First-principles data

According to SevenNet-0 (machine-learned potential), IrMoO5 (space group No. 38) has an incompressibility of 176 GPa.
At the PBEsol level, a Bi-on-Te substitution in Ca3CTe (space group No. 221) (1 out of 7) (remark: doubtful: it includes the strain energy of another functional's geometry) shows a ΔE_sub of 0.56 eV.
According to PBEsol, an In-on-Cd substitution (site 3 of 3) in CdHgTe2 (space group No. 8) (1 out of 9) has a unit-cell edge length c of 13.03 angstrom, an average distance from the dopant site to its 4 nearest neighbors of 2.844 angstrom and a per-atom volume change ΔV/V0 of 0.802 %.
At the optB86b-vdW level, WMoN2 (space group No. 194) shows an average DOS within approximately ±0.4 eV of the Fermi level of 0.424 states/eV per atom.